a-In–Ga–Zn–O with cation ratio In:Ga:Zn = 1:2:1, O atom (bonded to 3 In and 1 Ga at 1.97 to 2.27 Å), defect-free, melt-quenched sample 8 / DFT-r2SCAN (remark: such values missed their lab check; a learned potential made the glass) / quadrupole coupling C_Q of ¹⁷O -2.29 MHz / field-gradient asymmetry η 0.12